Q: What does r2SCAN+rVV10 give for t-HfO2(100) on hexagonal CaIn2P2(0001), fit 2?
A: The work of separation is 0.871 J/m², the shortest distance across is 2.13 Å and the interface dipole is -1.80 eV.

Q: What does r2SCAN+rVV10 give for a Sb(0001) coating on Si-terminated 312 MAX-type Ti3SiC2(0001)?
A: The work of separation is 0.760 J/m², the contact angle is 0 degrees and the spacing is 2.27 Å.

Q: What does r2SCAN+rVV10 give for tetragonal FeNi(001) on L12 ThRh3(100)?
A: The work of separation is 5.21 J/m², the shortest distance across is 2.49 Å and the contact potential is -0.0314 eV.

Task: estimate the r2SCAN+rVV10 result for body-centered cubic Ta(100) on cubic TaN(100), fit 2.
Answer: work of separation 3.71 J/m², shortest distance across 2.13 Å and contact potential 0.935 eV

Q: What does r2SCAN+rVV10 give for orthorhombic BaZnF4(010) on tetragonal CuInSe2(110)?
A: The work of separation is 0.548 J/m², the shortest distance across is 2.25 Å and the interface dipole is -0.757 eV.

Q: What does r2SCAN+rVV10 with HSE06 band edges give for tetragonal AgTaF6(001) covered by bixbyite Lu2O3(100)?
A: The valence offset (film less substrate) is 1.37 eV and the conduction offset (film less substrate) is 1.89 eV.

Q: What does HSE06 + SOC give for Zn0.1875Cd0.8125S/In0.1875Al0.8125As, strained to InP (110)?
A: The hole barrier from the first layer into the second is -1.15 eV, the computed first layer's gap is 2.09 eV and the computed second layer's gap is 1.78 eV.

Task: estimate the r2SCAN+rVV10 with HSE06 band edges result for cubic LaCd(110)/tetragonal WO3(001), fit 2 (remark: this method failed a lab check: a barrier's change between two metals on one substrate).
Answer: electron barrier -0.822 eV and hole barrier 2.49 eV

Q: What does r2SCAN+rVV10 give for P4/nmm LaOCl(001) on Fd-3m Si(110), fit 2?
A: The work of separation is 0.359 J/m², the shortest distance across is 2.27 Å and the interface dipole is -1.14 eV.

Task: estimate the r2SCAN+rVV10 result for cubic Mo3Ge(100) on cubic Sr3SnO(110), fit 3.
Answer: work of separation 1.45 J/m², shortest distance across 2.92 Å and contact potential 2.27 eV

Q: What does r2SCAN+rVV10 give for Imm2 Cu2SnTe3(010) on P-43m Cu3VS4(110) (remark: this method failed a lab check: work of separation)?
A: The work of separation is 0.685 J/m².

Task: estimate the r2SCAN result for the PtGe/BP(001) interface.
Answer: interface energy 0.675 J/m²

Task: estimate the r2SCAN+rVV10 with HSE06 band edges result for P63/mmc InSe(0001) on P63/mmc MoTe2(0001).
Answer: valence offset (film less substrate) -0.478 eV and conduction offset (film less substrate) -0.564 eV

Q: What does r2SCAN+rVV10 give for Pm-3m FeCo(110) on I4/m Ti5Se4(100)?
A: The work of separation is 1.62 J/m², the shortest distance across is 2.26 Å and the contact potential is 1.57 eV.

Task: estimate the r2SCAN+rVV10 with HSE06 band edges result for cubic BaSnO3(100) covered by hexagonal YCuO2(11-20).
Answer: valence offset (film less substrate) 2.04 eV and conduction offset (film less substrate) 3.38 eV

Q: What does r2SCAN+rVV10 give for Fm-3m TaC(100) on Pbam Bi2Al4O9(010) (remark: this method failed a lab check: work of separation)?
A: The work of separation is 0.662 J/m².

Q: What does r2SCAN+rVV10 with HSE06 band edges give for Pa-3 PtP2(110) on F-43m CdS(110), fit 2?
A: The valence offset (film less substrate) is 0.977 eV and the conduction offset (film less substrate) is 0.624 eV.

Task: estimate the r2SCAN result for the (201) surface of Ca2Hg [Pnma].
Answer: work function 2.78 eV

Task: estimate the r2SCAN+rVV10 result for orthorhombic perovskite NdScO3(001) on tetragonal AlInP2(112) [zincblende (110)], fit 4.
Answer: work of separation 1.71 J/m², shortest distance across 1.78 Å and interface dipole -1.47 eV

Task: estimate the r2SCAN+rVV10 with HSE06 band edges result for hexagonal PdTe(10-10)/polar orthorhombic ZrO2(110) (remark: this method failed a lab check: a barrier's change between two metals on one substrate).
Answer: electron barrier 2.50 eV and hole barrier 3.00 eV

Task: estimate the DD-r2SCANH with spin-orbit coupling result for GeF4 [I-43m].
Answer: computed band gap 12.33 eV

Q: What does r2SCAN+rVV10 give for hexagonal LiO(0001) on hexagonal MoTe2(0001)?
A: The work of separation is 0.371 J/m², the shortest distance across is 3.00 Å and the interface dipole is -1.21 eV.

Q: What does r2SCAN+rVV10 give for cubic ZrB12(100) on orthorhombic GeS(001), fit 3 (remark: this method failed a lab check: work of separation)?
A: The work of separation is 0.952 J/m².

Task: estimate the r2SCAN+rVV10 result for Fm-3m NbN(100) on Fm-3m Cu(100), fit 4.
Answer: work of separation 1.97 J/m², shortest distance across 2.15 Å and contact potential -1.35 eV

Q: What does r2SCAN+rVV10 give for hexagonal Be(10-11) on tetragonal ZnCN2(110) (remark: this method failed a lab check: work of separation)?
A: The work of separation is 0.876 J/m².

Task: estimate the r2SCAN+rVV10 with HSE06 band edges result for a CoAl(110) coating on TiO2-terminated cubic perovskite-type SrTiO3(001).
Answer: electron barrier 0.162 eV

Task: estimate the r2SCAN+rVV10 with HSE06 band edges result for monoclinic ScNbO4(110) covered by tetragonal InGaAs2(100) [zincblende (110)], fit 2.
Answer: valence offset (film less substrate) 3.65 eV and conduction offset (film less substrate) -0.930 eV

Task: estimate the r2SCAN+rVV10 result for face-centered cubic Au(111) on orthorhombic SiSe2(110), fit 4 (remark: this method failed a lab check: work of separation).
Answer: work of separation 0.347 J/m²

Q: What does r2SCAN+rVV10 with HSE06 band edges give for cubic SrF2(111) covered by trigonal BaMg2Sb2(0001)?
A: The valence offset (film less substrate) is 5.92 eV and the conduction offset (film less substrate) is -1.99 eV.

Q: What does r2SCAN+rVV10 with HSE06 band edges give for cubic ZnSe(110) covered by cubic MgS(100), fit 2?
A: The valence offset (film less substrate) is -0.410 eV and the conduction offset (film less substrate) is 1.08 eV.

Q: What does r2SCAN+rVV10 with HSE06 band edges give for cubic BaSnO3(110) covered by trigonal CaMg2Sb2(0001)?
A: The valence offset (film less substrate) is 2.63 eV and the conduction offset (film less substrate) is 1.22 eV.

Q: What does r2SCAN+rVV10 give for Fm-3m NaI(100) on I-42d AgInTe2(001), fit 2?
A: The work of separation is 0.166 J/m², the shortest distance across is 3.25 Å and the interface dipole is -0.203 eV.